Q: What does LAK on r2SCAN geometries give for an O atom (bonded to 2 In, 1 Ga and 1 Zn; 3.03 Å from the defect) at interstitial H (charge -1; as H on metal; nearest metals Zn at 1.5 Å, Ga at 2.5 Å, Ga at 2.7 Å, In at 2.9 Å and Ga at 3.0 Å) in amorphous InGaZnO4 quenched at 3 K/ps (remark: such values missed their lab check; a learned potential made the glass; usually not the lowest form at this charge; includes a lasting rearrangement of the glass)?
A: The quadrupole coupling C_Q of ¹⁷O is 2.49 MHz.